DFT results

Task: estimate the DFT (PBEsol) result for a neutral Fe vacancy (V_Fe) in monoclinic sodium ferrite in C2/m, No. 12 (32-atom cell) (remark: doubtful: the moment doesn't fit the electron count, so bands are partly filled on this k-mesh).
Answer: net spin moment of the cell 9.111 μB and largest spin moment on one atom 3.309 μB

Q: What does SevenNet-0 (machine-learned potential) give for a Ge atom occupying a Bi lattice site (Ge_Bi) (site 2 of 3) in trigonal platinum dibismuthide in P31m, No. 157 (1 in 18)?
A: The substitution energy is -0.09 eV.

Q: What does rev-vdW-DF2 give for rhombohedral GeBiSbTe4 in R3m, No. 160 (remark: doubtful)?
A: The mean electron mass is 0.14 m_e.

Task: estimate the DFT (PBE) result for trigonal MgZn5O6 in P-3m1, No. 164.
Answer: elastic constant C13 102.0 GPa, elastic constant C33 279.6 GPa, elastic constant C44 55.81 GPa and Poisson's ratio (Hill average) 0.321